DFT results

| formula | symmetry | system | functional | remark | result |
|---|---|---|---|---|---|
| clean GaAs (110) | - | reaction SbH3(g) → SbH2* + H* (dissociative adsorption; SbH2 goes to the Ga atom and H to the As atom) at two bonded surface atoms (bare Ga and bare As), 1.35 nm² supercell | transition-state theory on rev-vdW-DF2//r2SCAN+rVV10 | r2SCAN+rVV10 missed its lab check on barriers | log10 r (r in s⁻¹ per free site), from the gas phase at 1 Torr and 400 °C -0.5; log10 r (r in s⁻¹ per free site), from the gas phase at 1 Torr and 550 °C 0.1; log10 r (r in s⁻¹ per free site), from the gas phase at 1 Torr and 700 °C 0.6; log10 of the rate constant in s⁻¹ from the adsorbed state at 400 °C 6.7; log10 of the rate constant in s⁻¹ from the adsorbed state at 550 °C 7.8; log10 of the rate constant in s⁻¹ from the adsorbed state at 700 °C 8.6 |
| 4H-SiC | - | magnesium-on-silicon substitution neighboring a nitrogen-on-carbon substitution, 4H polytype, charge 0, spin 1/2, on the hexagonal site of C and the quasi-cubic site of Si, about C1 symmetry, nucleus: Mg with 3 C at 2.06 to 2.18 Å and 1 N at 2.07 Å, part of the defect, 2.18 Å from the atom with the most spin | r2SCAN on HSE06 geometries | the isotropic part lacks core polarization | ²⁵Mg isotropic hyperfine coupling constant 4.10 MHz; anisotropic ²⁵Mg hyperfine coupling constant b (A∥ = a + 2b) -3.19 MHz |
| β-Si3N4(10-10) surface with 4.5 NH2 and 4.5 NH groups per nm² | - | Cl atom (bonded to Al; accepting an H bond from N; one of 3 alike) of intact adsorbed AlCl3, adsorbed at an areal density of 0.76/nm² | r2SCAN ΔSCF on r2SCAN+rVV10 geometries | its lab check passed, but had no case like this | Cl 2p3/2 core ionization energy (relative to the vacuum level of the surface with no adsorbate, calibrated using one experimental peak) 202.47 eV |
| HCOOH(a) → COOH(a) + H(a) on Ru(10-15) precovered with 1.2 2,3-dimethylbutadiene/nm² | - | 1.69 nm² cell, dmbd: 2,3-dimethylbutadiene | rev-vdW-DF2 | not checked against measurements; an adsorbed state may be short-lived | ΔE_rxn (species adsorbed separately) -0.61 eV |
| one monolayer of SiGeSe2 in the SnS structure type, oriented with Si,Se above and Ge,Se below | - | polar initial guess, then relaxed | PBEsol | not checked against measurements; another form is lower than the polar one | lattice period along the armchair axis 4.052 Å; lattice parameter (zigzag) 3.876 Å; thickness t between the top and bottom planes of atoms 2.58 Å; off-center displacement of the metal ions along the armchair axis 0.283 Å; in-plane polarization P_2D 339 pC/m; out-of-plane electrostatic potential difference Δφ, vacuum above minus below -0.353 V |
| monoclinic HfO2 | P21/c | Ba on Hf's site next to Ti on Hf's site, in its lowest form at each charge | HSE06 | the supercell may bias an open shell's anisotropy; not checked against measurements | defect level E(-2/-3) − E_v, hydrostatic strain with ΔV/V₀ = -1.5% 4.560 eV; defect level E(-2/-3) − E_v, hydrostatic strain with ΔV/V₀ = +1.5% 4.425 eV; defect level E(-2/-3) − E_v, (001) biaxial strain of -2% 4.748 eV; defect level E(-2/-3) − E_v, (001) biaxial strain of +2% 4.280 eV; ε(-2/-3) − E_VBM under [100] uniaxial stress at -1% strain 4.562 eV; ε(-2/-3) − E_VBM under [100] uniaxial stress at +1% strain 4.427 eV |
| quartz (SiO2) | P3221 | gallium-on-silicon substitution neighboring a potassium interstitial defect, charge 0, atom: K with 8 O at 2.38 to 3.09 Å, 1 Ga at 2.98 Å and 1 Si at 2.98 Å, part of the defect | HSE06 ΔSCF on r2SCAN geometries | such values missed their lab check, which had only other elements | K 2p core-level shift with respect to the potassium interstitial in the +1 charge state -1.08 eV |
| α-Al2O3 | R-3c | Na on Al's site, charge -1, spin 1/2, about C1 symmetry, nucleus: Al with 6 O at 1.81 to 2.04 Å, 1.88 Å from the atom with the most spin | PBEsol on HSE06 geometries | - | e²qQ/h of ²⁷Al -5.42 MHz; integrated spin magnetization in the atom's Voronoi volume -0.003 electrons |
| gas-phase protolysis Ti(N(CH3)2)2Cl2 + HCOOH → Ti(N(CH3)2)(HCOO)Cl2 + HN(CH3)2 | - | - | ωB97X-D3(BJ) | - | reaction entropy ΔS_r (298 K, 1 bar) -9.3 J/(mol K); ΔZPVE from reactants to products 2.2 kJ/mol |
| single La adatom on the Si-terminated surface of the ThSi2-type LaSi2(101) slab | - | most stable of the surface-atom displacements tried in the original surface cell | r2SCAN | this method missed its lab check on pure metals' adatoms; its lowest form is La on Si's site plus Si adatom; a lower path may exist; uses lower magnetic states in which it wasn't relaxed; this form of the face wouldn't be stable in equilibrium | migration barrier parallel to [010] 0.94 eV; total activation energy of diffusion (E_form + E_mig) in the [010] direction, stoichiometric crystal at 300 °C 2.07 eV; transition state energy E_TS along [010] with the unreconstructed defect as the energy zero 0.50 eV; energy barrier to migration at right angles to [010] 1.22 eV; sum of formation and migration energies for diffusion across [010], stoichiometric composition at 300 °C 2.36 eV; migration energy barrier E_m across [010] with respect to the path's lowest metastable configuration 0.79 eV |
| zinc-blende InP | F-43m | cadmium-on-indium substitution neighboring phosphorus on the indium site, charge +1, Cs symmetry, local vibrational mode: the 9th highest of 9 found about its light atoms, in a phonon gap | r2SCAN | further local modes may be missing | mode KE fraction on one nearby Cd 0.03 |
| amorphous InGaZnO_x (In/Ga/Zn molar ratio 1/4/1) | - | O atom (bonded to 2 Ga and 1 Zn; 2.88 Å from the defect) at an O vacancy holding two H (charge 0; as two H on metals; the missing O was bonded to 3 Ga; nearest metals Ga at 2.1 Å, Ga at 2.3 Å, Ga at 2.9 Å, Zn at 3.0 Å and Ga at 3.2 Å) | r2SCAN | not checked against measurements; a learned potential made the glass; includes a lasting rearrangement of the glass; with the core hole its sign may differ | initial-state ΔBE(O 1s) vs. the O mean in the defect-free film -0.73 eV; initial-state ΔBE(O 1s) vs. the same atom without the defect -0.35 eV |